Calculated properties

* Zr$_{5}$InBi$_{3}$ (P6$_{3}$/mcm): r2SCAN+rVV10 density 9.67 g/cm³, energy above competing phases -23 meV/atom, cohesive energy 4.98 eV/atom, states at Fermi level 0.41 per eV per atom
* Cu$_{6}$ZnFe$_{2}$Sn$_{3}$S$_{12}$ (I-4): DFT (r2SCAN) (remark: without scattering by spins) lattice thermal conductivity along a at 300 K by the Boltzmann equation in r2SCAN 8.14 W/(m K), lattice thermal conductivity along b at 300 K by the Boltzmann equation in r2SCAN 8.14 W/(m K), lattice thermal conductivity along c at 300 K by the Boltzmann equation in r2SCAN 7.08 W/(m K), mean lattice thermal conductivity with one isotope of each element at 300 K by the Boltzmann equation in r2SCAN 7.86 W/(m K), lattice thermal conductivity in its best direction at 300 K by the Boltzmann equation in r2SCAN 8.14 W/(m K)
* V3WAl2C2 (P3m1): DFT (r2SCAN) bulk modulus 196 GPa
* LaCoNiAs$_{2}$ (P4/nmm), (111)-oriented surface, no spin: DFT (r2SCAN) work function 3.98 eV
* Cu2ZnSnS4 (I-4), temperature: 300, mass of: Cu, mass: 54.7: Boltzmann equation in PET-MAD, on a structure that the potential relaxed and DFT didn't, with Cu's mass set to 54.7 mean lattice thermal conductivity at 300 K by the Boltzmann equation in a learned potential, with one element's mass changed 7.74 W/(m K), lattice thermal conductivity in its best direction at 300 K by the Boltzmann equation in a learned potential, with one element's mass changed 7.91 W/(m K), lattice thermal conductivity in its worst direction at 300 K by the Boltzmann equation in a learned potential, with one element's mass changed 7.65 W/(m K), ratio of the best direction's lattice thermal conductivity to the worst's at 300 K by the Boltzmann equation in a learned potential, with one element's mass changed 1.03, mean lattice thermal conductivity with one isotope of each element at 300 K by the Boltzmann equation in a learned potential, with one element's mass changed 7.81 W/(m K), mean width of the phonons, as a share of their frequency, at 300 K by the Boltzmann equation in a learned potential, with one element's mass changed 3.20 %
* spinel ZnIn2O4 (Fd-3m), (311) surface: DFT (r2SCAN) (remark: may be polar) surface energy 1.34 J/m²
* Ca2MnTaO6 (P21/m): DFT (r2SCAN) volume 11.8 Å³ per atom
* Ca$_{2}$FeN$_{2}$ (C2/m): Boltzmann equation in r2SCAN (remark: without scattering by spins) ratio of the best direction's lattice thermal conductivity to the worst's at 300 K by the Boltzmann equation in r2SCAN 1.61, lattice thermal conductivity in its worst direction at 300 K by the Boltzmann equation in r2SCAN 7.47 W/(m K), mean lattice thermal conductivity in r2SCAN at 300 K 9.84 W/(m K)
* Cs$_{2}$NaBiCl$_{6}$ (Fm-3m): r2SCAN+rVV10 electrons' distance to the next band at their edge 0.96 eV, holes' least distance to the next band, among the states near their edge 0.57 eV, hole mass in the lightest direction 2.81 mₑ, hole mass in the heaviest direction 2.81 mₑ, distance from the holes' edge to the other spin's 0.00 eV, holes' distance to the next band at their edge 0.88 eV
* wurtzite-stannite Cu$_{2}$CdGeS$_{4}$ (Pmn2$_{1}$), temperature: 300: r2SCAN+rVV10 lattice thermal conductivity in its best direction at 300 K by the Boltzmann equation in r2SCAN 4.96 W/(m K), mean lattice thermal conductivity with one isotope of each element at 300 K by the Boltzmann equation in r2SCAN 4.49 W/(m K), share of the heat-carrying phonons' scattering that is by four-phonon collisions at 300 K by the Boltzmann equation in r2SCAN 16.7 %, free path beyond which half of the heat is carried at 300 K by the Boltzmann equation in r2SCAN 145.7 nm, lattice thermal conductivity along a at 300 K by the Boltzmann equation in r2SCAN 4.96 W/(m K), lattice thermal conductivity along b at 300 K by the Boltzmann equation in r2SCAN 3.69 W/(m K)
* CuIn$_{3}$P$_{2}$S$_{2}$ (P-4m2), (001)-oriented surface: DFT (r2SCAN) ionization energy 6.29 eV
* wurtzite-derived Mg$_{2}$PN$_{3}$: Boltzmann equation in r2SCAN+rVV10 share of the lattice thermal conductivity that is tunnelling between modes at 300 K by the Boltzmann equation in r2SCAN 1.41 %, ratio of the best direction's lattice thermal conductivity to the worst's at 300 K by the Boltzmann equation in r2SCAN 1.41, lattice thermal conductivity in its worst direction at 300 K by the Boltzmann equation in r2SCAN 22.89 W/(m K), mean width of the phonons, as a share of their frequency, at 300 K by the Boltzmann equation in r2SCAN 0.90 %, mean lattice thermal conductivity at 300 K by the Boltzmann equation in r2SCAN 28.15 W/(m K)
* BaCd4Ge2 (P42/mnm), (201) surface: DFT (r2SCAN) work function 3.63 eV
* PdCd$_{2}$Ga (P6$_{3}$/mmc): DFT (r2SCAN) shear modulus 42 GPa, Young's modulus 110 GPa
* Y$_{2}$CdGe$_{2}$ (P4/mbm): r2SCAN, intrinsic part, bands filled at 300 K spin Hall conductivity in r2SCAN with the spin along its own flow 84 ħ/e S/cm, spin Hall conductivity in r2SCAN -6 ħ/e S/cm
* MgAl10O16 (R3m): DFT (r2SCAN) volume 9.3 Å³ per atom
* Lu5NiPb3 (P63/mcm): DFT (r2SCAN) shear modulus 39 GPa, Young's modulus 97 GPa
* Ag$_{2}$CdSiTeSe$_{3}$ (Cm): r2SCAN+rVV10 volume 26.5 Å³ per atom
* La$_{2}$Zn$_{3}$Al$_{6}$ (P-62m): isotropic Eliashberg theory in r2SCAN superconducting temperature by isotropic Eliashberg theory 0.0 K
* Tb2MnSe4 (Fd-3m): DFT (r2SCAN) formation energy -1.82 eV per atom
* Bi(HSeO$_{3}$)(SeO$_{3}$) (Cc): r2SCAN+D4 bulk modulus 25 GPa
* Sc$_{12}$MgNi$_{6}$ (Im-3): DFT (r2SCAN) width of the hyperbolic range of photon energy 0.00 eV, chroma C* 3, lightness L* 79, redness a* -2, yellowness b* 2, least plasma energy over polarisations 1.55 eV
* Ti$_{2}$CF (R-3m): DFT (r2SCAN) density 4.65 g/cm³, cohesive energy 6.05 eV/atom, states at Fermi level 0.52 per eV per atom
* Sr2AlSbO6 (Fm-3m): hybrid DFT (HSE06) calculated band gap 4.13 eV